{"formula": "SnSi7", "sg": "Pmm2", "case": "at 1 GPa", "xc": "TASK", "computed bandgap energy [eV]": 0.66}
{"formula": "rhombohedral V₂MgBa₂O₈", "sg": "R3̄m, No. 166", "xc": "r²SCAN+D3(BJ)", "E_f [eV atom⁻¹]": -2.87}
{"formula": "BaSrAuSb", "sg": "F-43m", "xc": "MS2", "me* [m₀]": 0.16}
{"formula": "hexagonal Cd₂Ti", "sg": "P6/mmm, No. 191", "xc": "HSE06 hybrid DFT", "D(E) averaged from about 0.2 eV below to about 0.2 eV above EF [states/eV per atom]": 0.776, "spin polarization around the Fermi energy [%]": 50.03, "C11 [GPa]": -1269, "C12 [GPa]": 1491, "C13 [GPa]": 24.16, "C33 [GPa]": 159.9}